compound, space group, system, functional, remark, result
Co2Ni4Al9, R3, -, BEEF-vdW, -, formation energy from the elements -0.5 eV/atom
MoPO4, Cmcm, -, LC-ωPBE, not the ground state, theoretical maximum bandgap in the neighbourhood of the Fermi energy 8.386 eV; theoretical energy of the lowest unoccupied state relative to the highest occupied state 8.386 eV; largest local spin magnetic moment μ_spin 2.024 Bohr magnetons
R-phase BiFeO3, -, "P_Bi, 1 in every 8 substituted", HSE06, -, lattice parameter a 5.573 Å; unit-cell parameter c 14.18 Å; average of the 6 shortest interatomic distances from the doping site 2.257 Å; atomic volume change ΔΩ/Ω_0 1.219 %
MgAl2GeO6 (100), C2/c, 7.9 Å slab, PBEsol, -, CBM depth below vacuum 4.2 eV
La3Pt7Ag2, C2/m, "neutral Pt vacancy (7-fold site), 36-atom cell, from the pure elements", r²SCAN, -, ΔE_f 2.0 eV
BaMgAgGa (11-20), R3m, 4.7 Å slab, HSE03+SOC, -, DOS within ~0.2 eV of E_F 0.571 states/eV per atom
CdZn2O3 (010), Cc, 15.1 Å slab, HISS, -, theoretical band gap E_g 2.7 eV
SrMgBiI, R-3m, "2D slab, 2L", HISS, -, theoretical band gap E_g 2.1 eV
Mn4Cr3Ru, Pmmm, -, r²SCAN, doubtful, magnetic moment 0.7 μB per atom
SrMgAg, -, "(100) film, about 8 Å thick (on the ordered crystal's own axes), with Cu for the outermost Ag", PBEsol, -, WF 3.3 eV
Ta3MoN4, P2/m, "(110) surface, 12.5 Å film", PBEsol, -, surface formation energy 2.4 J m-2
LaRhAsF (101), P4/nmm, 7.3 Å slab, OFR2, doubtful: it includes the strain energy of another functional's geometry, surface formation energy 1.1 J m-2
Sr3CoC3PN2, Pm, -, GW (G0W0 from PBEsol), -, theoretical band gap E_g 1.2 eV
CsAuH3 (100), I4/mmm, 9.3 Å slab, HSE06, -, theoretical direct band gap 4.146 eV
Sr3AlO4H, I4/mcm, "V_O⁰, 36-atom cell, μ_i = μ_i(pure element)", MACE-MPA-0+D3(BJ) (machine-learned potential), -, ΔE_f 6.8 eV
IrPtNi2Al4 (100), I4mm, 10.1 Å slab, r²SCAN, -, DOS within ~0.2 eV of E_F 0.376 states/eV per atom
RuNi2Pt2Pd, I-4m2, -, PBEsol, -, bulk modulus 260 GPa
PdNi4, -, "(110) thin film, thickness ≈ 9 Å, indexed as {100} in the underlying cubic cell, Pt substituted for the outermost Pd", HISS, "doubtful: the run may have ended in a false, metastable or unconverged electronic or spin state", magnetic moment 0.8 μB per atom
cinnabar CdTe, P3121, "Cl substituting for Te, 1 in 12", HSE06, doubtful: it includes the strain energy of another functional's geometry, substitution energy E_sub 0.5 eV
ZnAlAsS, R3m, "Cd_Al, 1 in every 16 substituted", PBEsol, doubtful, total spin magnetic moment of the cell 0.421 Bohr magnetons; largest local spin magnetic moment μ_spin 0.037 Bohr magnetons
Y2Rh2Zn, C2/c, "(010) surface, 10.6 Å film", SG4, -, WF 3.2 eV
Hf2TaC2N (11-20), P3m1, 8.0 Å slab, optB88-vdW, -, WF 3.7 eV
SnSi7C2Ge6, Imm2, "O_i⁰, calculated in a cell of 32 atoms", r²SCAN, -, maximum host-atom displacement 0.472 Å
TiTa2Se4, C2/m, -, r²SCAN, -, DOS within ~0.2 eV of E_F 0.501 states/eV per atom; electron spin polarization in an energy window around E_F 42.00 %; largest local spin magnetic moment μ_spin 1.115 Bohr magnetons